With HSE, we obtain for Ca_{La} in Ca2LaNbO6 (R3, rhombohedral) a (+1/-1) CTL above the VBM of 1.01 eV and a (+1/-1) CTL below the CBM of 4.32 eV. With r2SCAN with HSE06 band edges, we obtain for Sn on Mg's site in Mg2SnS4 (Pnma) (site 4a at 0 0 0) (remark: further charges may be stable) an unpaired electron count at charge +2 of 0.00, an unpaired electron count at charge +1 of 1 and an unpaired electron count at charge 0 of 0.00. With r2SCAN with HSE06 band edges, we obtain for N_{Se} in CuZnGaSe3 (Cm, monoclinic) (lattice site 2a (0.16 0 0.42), growth environment most favourable for its incorporation) a formation energy with the Fermi level at midgap of 1.89 eV. With r2SCAN with HSE06 band edges, we obtain for Mg on Li's site in Li7NbO6 (R3) (site 3a at 0 0 0, in the growth that favours it most) (remark: further charges may be stable; The perfect crystal gains by a distortion that a defect or a carrier set off in another calculation, so it is probably unstable at 0 K, and these numbers are for the undistorted form) a formation energy with the Fermi level at midgap of -0.76 eV. Calculations on the (001) surface of BaCrN3 (P21/m) (ending in N over N and Ba) with r²SCAN yield a direction-averaged surface stress (tensile positive) of 0.6 N/m. With r2SCAN+rVV10 with HSE06 band edges, we obtain for C_{N} in h-BN (under the most favorable growth conditions for the defect) (remark: further charges may be stable; The perfect crystal gains by a distortion that a defect or a carrier set off in another calculation, so it is probably unstable at 0 K, and these numbers are for the undistorted form) a formation energy with the Fermi level at midgap of 1.81 eV. With r2SCAN+rVV10, we obtain for the (211) surface of CsCl-type CsI (Pm-3m) (ending in CsI over CsI) an offset of the empty surface band minimum below the bulk CBM of 0.11 eV and a direction-averaged surface stress (tensile positive) of 0.1 N/m. Calculations on the (11-20) surface of Sr3ZnPtO6 (R-3c, rhombohedral) (2 Sr termination above 2 O, from the bulk band edges) with HSE yield a VBM depth below vacuum of 3.91 eV. Calculations on Zr_{Y} in 3R-YCuO2 with r2SCAN with HSE06 band edges yield a (+1/-1) CTL above the VBM of 2.86 eV and a (+1/-1) CTL below the CBM of 1.06 eV. With r2SCAN+rVV10 with HSE06 band edges, we obtain for Si_{Ga} in GaAl4Sb5 (Imm2, orthorhombic) (under the most favorable growth conditions for the defect) a formation energy with the Fermi level at midgap of 0.90 eV. With r2SCAN with HSE06 band edges, we obtain for GaAl7N8 (Cm) a p-type limit of EF − EV of 0.27 eV and an EC − EF at the n-type dopability limit of 0.12 eV. Calculations on C_{O} in SbO2F (Cc, monoclinic) (crystallographic site 4a located at 0.24, 0.38, 0.26) with r2SCAN with HSE06 band edges (remark: further charges may be stable) yield an unpaired electron count at charge +4 of 0.00, an unpaired electron count at charge +2 of 0.00, an unpaired electron count at charge 0 of 0.00, an unpaired electron count at charge -1 of 1 and an unpaired electron count at charge -2 of 0.00. With r2SCAN+rVV10, we obtain for ScOBr (Pmmn) an out-of-plane distance between a layer's outermost nuclei of 5.79 Å, a relaxation strain of the exfoliated layer of 0.0 %, an interlayer spacing in the crystal of 8.66 Å and a shortest interatomic distance between layers of 3.90 Å. Calculations on the (10-10) surface of SrMoAsO6 (P312) (ending in As over 2 O, from the bulk band edges) with r2SCAN+U yield an electron affinity of 3.98 eV. With r2SCAN+rVV10 with HSE06 band edges, we obtain for Sr_{Ag} in CsAgO (I4/mmm, tetragonal) (under the most favorable growth conditions for the defect) an energy of formation for net charge +1 with the electron chemical potential at the VBM of 1.15 eV, an energy of formation for net charge 0 with the electron chemical potential at the VBM of 3.36 eV and an energy of formation for net charge -1 with the electron chemical potential at the VBM of 6.67 eV. Calculations on the (10-10) surface of Ba2InAlO5 (P63/mmc, hexagonal) (half a layer of O termination above Ba3In2O2, 4 O and Ba2Al4O4, from the bulk band edges) with r²SCAN yield an electron affinity of 2.84 eV.